Computed values

We ran RPBE on Cu diffusion along the coincidence interface of Ru(0001) with bcc Ta(110) (matched at 6:5 surface cells, rotated by 19.5°, Ta strained by 0.2% and -1.8%) (remark: the same calculation in r2SCAN missed its lab check; an idealized interface; metastable, as the host can rebuild around the defect) and found that its Em of the substitutional Cu–Ru vacancy pair along [2-1-10] is 1.63 eV, its Em of the substitutional Cu–Ru vacancy pair along [01-10] is 1.63 eV and its Em(Cu_i) along [2-1-10], interstitial or interstitialcy is 1.11 eV. We ran r²SCAN on Cu diffusion along the Σ7 (21-30)[0001] symmetric tilt grain boundary in hcp Ru (remark: this method missed its lab check) and found that its Em of the substitutional Cu–Ru vacancy pair along [4-510] is 2.54 eV and its Em(Cu_i) along [0001], interstitial or interstitialcy is 1.34 eV. We ran RPBE on Cu diffusion along the coincidence interface of Ru(0001) with Si-terminated 3C-SiC(111) (matched at 4:3 surface cells, rotated by 30°, SiC strained by 1.4% and 1.4%) (remark: the same calculation in r2SCAN missed its lab check; an idealized interface) and found that its Em of the substitutional Cu–Ru vacancy pair along [2-1-10] is 1.71 eV and its Em of the substitutional Cu–Ru vacancy pair along [01-10] is 1.71 eV.